Calculations on PbAl₂S₄ (I422, tetragonal) with HISS yield a Debye temperature from elastic constants of 288.5 K.